Computed values

r²SCAN predicts that a (001)-oriented surface of ordered Ba0.5Ca0.5O2 in P-1 (terminated by a half layer of O, with CaO2 beneath, from the bulk band edges) has an ionization energy of 4.52 eV.
HSE06 gives a (10-1)-oriented surface of Ag1 S4 Sn2 Y1 in P2/m (terminated by a half layer of AgSn, with S beneath, from the bulk band edges) an ionization energy of 4.95 eV.
r2SCAN+rVV10 predicts that a (001)-oriented surface of As1 Cu1 Ga2 Te2 in I-4m2 (terminated by a half layer of Cu, with Te beneath, from the bulk band edges) has an ionization energy of 4.48 eV.
HSE06 predicts that the (10-1) surface of Ag2Cr2O7 in P-1 (ending in O over O and CrO, from the bulk band edges) has an ionization energy of 8.17 eV.
HSE06 predicts that a (111)-oriented surface of rocksalt CrN in Fm-3m (terminated by a half layer of Cr, with N beneath, from the bulk band edges) has an ionization energy of 4.10 eV.
r2SCAN+rVV10 predicts that the (111) surface of PbPo in Fm-3m (ending in half a plane of Po over Pb, from the bulk band edges) has an ionization energy of 4.96 eV.
r²SCAN gives a (01-12)-oriented surface of Ba2 Ca1 O8 V2 in R-3m (O-terminated, with Ba beneath, from the bulk band edges) an ionization energy of 6.66 eV.
r2SCAN+U+rVV10 gives a (133)-oriented surface of Cl6 Cs1 W1 in C2/c (terminated by 2 Cl (out of Cl6 Cs1 W1), with CsWCl4 (out of Cl6 Cs1 W1) and Cl6 Cs1 W1 beneath, from the bulk band edges) an ionization energy of 6.79 eV.
HSE06 gives a (001)-oriented surface of Ge1 Rb2 S3 in C2/m (S-terminated, with Rb beneath, from the bulk band edges) an ionization energy of 5.63 eV.
r2SCAN+U gives the (110) surface of Rb2Mn3O4 in C2/c (ending in Rb over O, from the bulk band edges) an ionization energy of 1.90 eV.
HSE06 predicts that a (10-1)-oriented surface of Wadsley–Roth Nb12WO33 (O-terminated, with a half layer of Nb, a half layer of O, O (out of 3 O), a half layer of Nb, 2 O (out of 3 O), a half layer of O, a half layer of Nb and O beneath, from the bulk band edges) has an ionization energy of 7.36 eV.
HSE06 gives a (01-12)-oriented surface of Mg1 S1 in R3m (terminated by a half layer of S, with Mg, S, Mg and S beneath, from the bulk band edges) an ionization energy of 7.40 eV.
r2SCAN+rVV10 predicts that a (10-11)-oriented surface of Ag1 C1 F3 O3 S1 in R-3 (F-terminated, with AgO beneath, from the bulk band edges) has an ionization energy of 6.65 eV.
r²SCAN gives a (11-20)-oriented surface of Cu1 Gd1 O2 in R-3m (Cu1 Gd1 O2-terminated, with Cu1 Gd1 O2 beneath, from the bulk band edges) an ionization energy of 4.20 eV.
HSE06 gives a (130)-oriented surface of La1 P6 Si2 in Cmc21 (terminated by 3 P, with LaSiP2, LaSiP, P, 3 P, P, LaP, P, LaSiP, Si2P2, SiP, P, SiP, P, SiP3, SiP3, P, SiP, P, SiP, Si2P2, LaSiP, P, LaP, P, 3 P, P, LaSiP, LaSiP2, 3 P and P beneath, from the bulk band edges) an ionization energy of 5.02 eV.
HSE06 gives a (010)-oriented surface of C14H18O12S2Zn in P-1 (terminated by H (out of H3O), with O, H, H2O (out of H3O) and H beneath, from the bulk band edges) an ionization energy of 5.84 eV.
HSE06 gives the (01-1) surface of Ni3Fe4(PO4)6 in P-1 (ending in O (out of NiO2) over NiO (out of NiO2) and PO2, from the bulk band edges) an ionization energy of 8.71 eV.
r2SCAN+rVV10 predicts that a (001)-oriented surface of O8 Se1 Te3 in P-1 (O-terminated, with Se beneath, from the bulk band edges) has an ionization energy of 6.30 eV.
HSE06 predicts that a (001)-oriented surface of Pd1 S3 Si1 in C2/m (S-terminated, with Si beneath, from the bulk band edges) has an ionization energy of 6.84 eV.
r²SCAN predicts that a (100)-oriented surface of Li4 O5 Se1 in C2/c (Li-terminated, with O and Li beneath, from the bulk band edges) has an ionization energy of 5.82 eV.
r²SCAN predicts that a (001)-oriented surface of Ir1 O9 P3 in P-1 (terminated by a half layer of Ir, with O beneath, from the bulk band edges) has an ionization energy of 6.84 eV.
HSE06 predicts that a (102)-oriented surface of stannite Ag2CdSnS4 (Ag2CdSnS4-terminated, with Ag2CdSnS4 beneath, from the bulk band edges) has an ionization energy of 6.36 eV.
HSE06 gives the (10-10) surface of LaNb7O19 in P321 (ending in 2 O over O and 3 O, from the bulk band edges) an ionization energy of 7.37 eV.
HSE06 predicts that a (101)-oriented surface of Ge1 K4 O4 in P-1 (K-terminated, with K and 2 O beneath, from the bulk band edges) has an ionization energy of 3.54 eV.
HSE06 predicts that a (100)-oriented surface of C24H20BNa in I-42m (terminated by 2 H, with 2 H, 2 C, 2 H, 2 C, 2 C and 2 C beneath, from the bulk band edges) has an ionization energy of 5.88 eV.
HSE06 predicts that the (20-1) surface of Si2Se3S in Cm (ending in Se over S, from the bulk band edges) has an ionization energy of 6.34 eV.
r2SCAN+rVV10 gives a (001)-oriented surface of stannite-type Cu2CdSnTe4 (terminated by a half layer of Cu, with 2 Te beneath, from the bulk band edges) an ionization energy of 4.67 eV.
HSE06 gives a (01-15)-oriented surface of delafossite SmCuO2 (terminated by a half layer of SmO2, with Cu beneath, from the bulk band edges) (remark: 4f levels left out) an ionization energy of 5.93 eV.
r²SCAN predicts that a (100)-oriented surface of Ge5 Ir4 in P-4c2 (terminated by a half layer of Ge, with Ge and Ge beneath, from the bulk band edges) has an ionization energy of 4.65 eV.
r²SCAN predicts that a (110)-oriented surface of Cr1 P4 in C2/c (terminated by a half layer of P, with P beneath, from the bulk band edges) has an ionization energy of 5.23 eV.
r2SCAN+U predicts that a (110)-oriented surface of Ni5 O8 in C2/m (O-terminated, with O and Ni beneath, from the bulk band edges) has an ionization energy of 6.57 eV.
HSE06 predicts that a (010)-oriented surface of Li5 O5 Ta1 in C2/m (Li5 O5 Ta1-terminated, with Li5 O5 Ta1 beneath, from the bulk band edges) has an ionization energy of 6.53 eV.